Computed values

With RPBE, we obtain for interstitial N at the Σ5 (310)[001] symmetric tilt grain boundary in fluorite NiSi2 (one solute atom per 0.92 nm²) (remark: not checked against measurements; the fracture surfaces are metastable; the cut leaves faces that lie above the crystal's plain ones) a Rice-Wang change in work of separation per solute atom, solute left in its as-cleaved position (negative if embrittling) of 0.34 eV. With r²SCAN, we obtain for the asymmetric (1 $\bar{3}$ 10)/(1 $\bar{1}$ $\bar{6}$) GB (θ = 68°) in Ru$_2$Al$_3$ with the Os$_2$Al$_3$ structure (remark: a lower structure may exist) a radius of the largest sphere containing no nuclei of 2.22 angstrom. Calculations on an O atom (bonded to 4 In; 3.89 Å from the defect) at an O vacancy (charge +2; the missing O was bonded to 4 In; nearest metals In at 2.0 Å, In at 2.4 Å, In at 2.5 Å, In at 2.7 Å and In at 3.2 Å) in amorphous In2O3 with LAK on r²SCAN geometries (remark: such values missed their lab check; a learned potential made the glass; includes a lasting rearrangement of the glass) yield a ¹⁷O quadrupole coupling constant (C_Q) of -2.68 MHz. Calculations on the cobalt-containing Σ = 3 (111)[1$\bar{1}$0] symmetrical tilt (coherent twin) boundary in face-centred cubic Cu (substituting for Cu, 3.01 solute atoms per nm²) with r²SCAN + Landauer transport (remark: this method missed its lab check on pure metals' clean boundaries; the solute hardly binds there; the solute's site lies off the boundary plane; the functionals differ widely on the added resistance; what a magnetic solute adds depends strongly on the functional; may not be converged) yield a Δγ$_{GB}$ (specific resistance change from the clean GB) of 0.0614 fΩ m², a specific resistance of 0.0866 fΩ m², an average electron reflection coefficient of 8.81 % and a Landauer G/A of 1.017 ×10¹⁵ S/m². With LDA, we obtain for tetragonal P42/nmc HfO$_2$ with Ce substituting 6.25% of the cations (clamped to the polar phase's (111) plane at 0% biaxial strain, in its own lowest orientation, one quasi-random Hf30Ce2O64 cell) (remark: not checked against measurements) a theoretical band gap (counting any defect levels) of 2.5 eV. With r²SCAN+rVV10, we obtain for the etch step *OH + *OH → *O + H2O(g) (H2O forming from OH and a neighbouring OH; once the site has reacted with 2 HCl) on bare amorphous HfO2 (1.19 nm² cell) (remark: one patch of a glass that a learned potential made) a Bader charge of the reacting H atom at the transition state of 0.65 e. Calculations on the gas-phase reaction SiH3(NsBu2) + H2O → SiH2(NsBu2)(OH) + H2 with transition-state theory on ωB97M-V//PBE0-D3(BJ) (remark: not checked against measurements; the barrier from the reactants' complex may be much higher) yield a log10 of the rate per molecule in s⁻¹ at a co-reactant partial pressure of 100 Pa and 200 °C of -13.1, a log10 of the rate per molecule in s⁻¹ at a co-reactant partial pressure of 100 Pa and 300 °C of -10.6 and a log10 of the rate per molecule in s⁻¹ at a co-reactant partial pressure of 100 Pa and 400 °C of -8.7. Calculations on polar orthorhombic (Pca21) ZrO2 with Sr on 6.25% of the cation sites and compensating vacancies on 3.12% of the O sites, with the dopants filling adjacent cation planes in turn, normal to the polar phase's c axis (stress-free, Zr30Sr2O62 cell, single domain, axis 1 the long one and 3 along the polarization as counted from fluorite) with HSE06 (remark: not checked against measurements) yield a piezoelectric stress coefficient e$_{31}$ of -1.10 C/m2, a piezoelectric stress coefficient e$_{32}$ of -2.00 C/m2, a piezoelectric stress coefficient e$_{15}$ of -0.24 C/m2 and a piezoelectric stress coefficient e$_{24}$ of 0.57 C/m2. With HSE06 (partly with r²SCAN force constants) + T-matrix and Boltzmann transport, we obtain for Cu on Si's site in 4H-SiC in P63mc (4H polytype, hexagonal (h) Si site, neutral, 3 unpaired electrons, 1e20 defects/cm³) (remark: the same calculation in r2SCAN missed its lab check; leaves out scattering by the defect's spin or reorientation; from a small supercell, whose images affect the defect strongly) an average phonon-defect scattering rate at 2 THz due to the mass difference only of 0.13 ns⁻¹, an average phonon-defect scattering rate at 3 THz due to the mass difference only of 0.76 ns⁻¹, an average phonon-defect scattering rate at 4 THz due to the mass difference only of 3.2 ns⁻¹, an average phonon-defect scattering rate at 6 THz due to the mass difference only of 47 ns⁻¹, an average phonon-defect scattering rate at 8 THz due to the mass difference only of 120 ns⁻¹ and an average phonon-defect scattering rate at 12 THz due to the mass difference only of 52 ns⁻¹. With PBEsol, we obtain for wurtzite AlN with La on 25% of the cation sites, with the dopants confined to every second basal plane (stress-free, Al36La12N48 cell) a piezoelectrically stiffened longitudinal sound velocity along the c axis of 7.69 km/s. With RPBE//rev-vdW-DF2, we obtain for the reaction Mo(C6H6)(CO)3* → Mo(CO)3* + C6H6* on Mo(110) precovered with 11.4 O per nm² (1.75 nm² cell) (remark: the layer rearranges into a higher form than its reference, and a lower one may exist; the layer has a lower arrangement that the search missed; the surface itself rearranges; only an estimate, as no saddle converged) a reverse activation energy relative to the separately adsorbed products of 2.25 eV. With rev-vdW-DF2, we obtain for the reaction C2H4* → CH2CH* + H* on Si-terminated PtSi(011) (axes b < a < c) a stretched C-H bond length in the TS geometry (bond breaking) of 1.82 angstrom, an absolute value of the transition-state imaginary frequency, frozen slab of 631 cm^-1, a net Bader charge of the adsorbate at the transition state of -1.17 e and a ZPE(TS) − ZPE(reactant state) of -0.15 eV. With rev-vdW-DF2, we obtain for the reaction Ti(CH2)* → Ti* + CH2* on Si-terminated C54-TiSi2(111) (remark: this method missed its lab check; the saddle has no imaginary mode on a rigid slab) an activation energy from the adsorbed reactant of 0.82 eV. Calculations on one H substituting for O in amorphous In-Ga-Zn oxide (In:Ga:Zn = 10:1:1) with DD-PBE0 (remark: a learned potential made the glass; not checked against measurements; in r2SCAN it would probably ionise first at some sites) yield a σ over sites of the lowest single-hop barrier for metal-bonded H to hydroxyl, charge +1 of 0.30 eV and a spread (1σ) over sites in the smallest single-hop diffusion barrier of H among the cations, charge state +1 of 0.49 eV. With optB88-vdW//r²SCAN+rVV10, we obtain for (cyclopentadienyl)trimethoxohafnium adsorbed on a full inhibitor layer of acetic acid (bound by AcOH + NH2* → C2H3O2* + NH3; 4.3 per nm²), less one molecule per cell, on amorphous Si3N4 with 4.3 NH2 and 4.3 NH per nm² (1.16 nm² cell) (remark: not checked against measurements; one patch of a glass that a learned potential made; the slab has a lower form) an adsorption energy of the intact molecule, negative when bound of -1.24 eV. With DLPNO-CCSD(T)/CBS//B3LYP-D4 plus ωB97M-V/SMD solvation with no outer waters, we obtain for the reaction of [Sn(HO$_2$)(OH)$_5$]²⁻ with H$_2$O$_2$ in water to give [Sn(HO$_2$)$_2$(OH)$_4$]²⁻ and H$_2$O (ligand, in any protonation state: peroxide) (remark: not checked against measurements, and ωB97M-V/SMD's mean absolute error on binding constants is 8.1 log units) a log10 equilibrium constant (25 °C) of 2.2. Calculations on NH$_3$ adsorption on fluorinated bixbyite Y$_2$O$_3$(111), bridging F coverage 3.1 nm⁻² (coverage 0.52 per nm², intact) with r²SCAN+rVV10 (remark: not checked against measurements) yield an adsorbate binding energy E$_b$ (more negative = stronger binding) of -1.03 eV. With RPBE//PBE0-D3(BJ), we obtain for the gas-phase reaction Al(CH3)3 → Al(CH3)2 + CH3 (remark: not checked against measurements) a Δ$_r$H(298 K) of 306.6 kJ/mol. With transition-state theory on r²SCAN+rVV10, we obtain for the reaction [C4H7O]* + MoO2Cl2 → Cl* + [C4H7O]MoO2Cl* at a full inhibitor layer of butanal (bound by butanal → C4H7O* + ½ H2; 4.0 per nm²) on bare W(110) (1.48 nm² cell, gas at 10 Pa) (remark: not checked against measurements; a higher saddle may lie on the way; with estimated vibrations) a log10(A / s⁻¹) for the reaction from the adsorbed state at 400 °C of 13.2 and a log k (base 10, k in s⁻¹) for the surface reaction from the adsorbed state at 400 °C of 5.4. With HISS, we obtain for Cu at a substitutional site in Si (elemental silicon) (net spin 0 μB at charge -1 and 1 μB at charge -2) (remark: the spin is unsure; a lower electronic state was found; other motions may carry the capture; the carrier changes its orbital on the way; such barriers missed their lab check, and real ones can be far lower) a hole capture barrier from Marcus theory (initial charge state -2) of 1.15 eV. With r²SCAN + a Boltzmann size-effect model, we obtain for CuBe2 in Fd-3m ((110) top surface, current along [1-10], single crystal with fully diffuse surfaces) (remark: not checked against measurements; its bulk resistivity comes from a calculation that missed its lab check) a line resistivity at 295 K (5 nm CD, aspect ratio 1) of 27.6 uOhm cm, a line resistivity at 295 K (10 nm CD, aspect ratio 1) of 16.5 uOhm cm and a line resistivity at 295 K (20 nm CD, aspect ratio 1) of 10.7 uOhm cm. With HSE06-D3(BJ)//r²SCAN+rVV10, we obtain for a neutral As atom on P's site in H-terminated GaP(001)-(2×2) (one H on each dimer, 1.18 nm² cell) (remark: r2SCAN+rVV10 missed its lab check) a segregation energy from the ninth atomic layer to the top atomic layer (a covered site) (negative if favourable) of 0.14 eV, a segregation energy from the ninth atomic layer to the top atomic layer (a threefold site next to one anion) (negative if favourable) of -0.25 eV, a segregation energy from the ninth atomic layer to the third atomic layer (negative if favourable) of -0.17 eV, a segregation energy from the ninth atomic layer to the fifth atomic layer (negative if favourable) of -0.01 eV and a segregation energy from the ninth atomic layer to the seventh atomic layer (negative if favourable) of -0.04 eV. With PBEsol ΔSCF on HSE06 geometries, we obtain for a Si atom (bonded to 3 O at 1.61 to 1.65 Å and 1 Si at 2.49 Å; 1.2 Å from the defect's centre; 5.6 Å into the amorphous SiO2 from the interface) at an O vacancy (charge 0; 5.2 Å into the amorphous SiO2 from the interface) in a stack of SiO$_2$/Si(001) (model 2) (remark: atoms' shifts narrowly missed their lab check; one small model of the interface; the frozen core made Si's shifts 12% too large in test molecules; includes this model's interface dipole) a Si 2p core-level shift relative to the mean binding energy inside defect-free Si of 3.38 eV, a Si 2p initial-state shift with respect to the average binding energy in the interior of the silicon without the defect of 1.50 eV and a final-state component of the Si 2p CLS (vs. defect-free Si interior average) of 1.88 eV. Calculations on an isolated pair of neutral Ne and Br atoms (lowest electronic state found, relative to the separate atoms) with scalar-relativistic Hartree-Fock (remark: not checked against measurements) yield an E$_{int}$ at R = 2.8 Å of 0.096 eV.